According to DD-PBE0 on HSE06 geometries, a vacant Ga site next to a H interstitial in cubic GaAs (charge 0, spin 1, about Cs symmetry, nucleus: As with 3 Ga at 2.44 to 2.46 Å, with the most spin, mean of 2 alike) (remark: the ground state is unsure) has an arsenic-75 quadrupolar coupling constant CQ of 45.0 MHz and a Voronoi spin population of the atom of 0.359 electrons.